Computed values

Q: What does RPBE//r2SCAN+rVV10 give for the reaction Al* + 3 F* + 3 Hacnac(g) → Al vacancy + Al(acnac)3(g) + 3 HF(g) (acnac = 4-iminopent-2-en-2-olate) at a top Al atom (originally bonded to 3 O and 3 F) on fluorinated α-phase Al₂O₃(0001) with 15.3 F per square nanometre (lateral cell area of 1.37 nm²) (remark: r2SCAN+rVV10 missed its lab check on which materials etch)?
A: The ΔE_overall per atom removed is 3.01 eV.

Q: What does B3LYP-D4/C-PCM give for the first transition state (TS1) for OH⁻ attack on In(OH)₂(H₂O)-AsH₂ (a cluster representing InAs) leading to In–As bond rupture in water (3 further explicit waters, etchant at 1 mol/L, hydrolysis; at this point: In-As breaks)?
A: The In–As_LG distance (LG: leaving group) is 3.623 Å and the imaginary frequency magnitude is 54 cm⁻¹.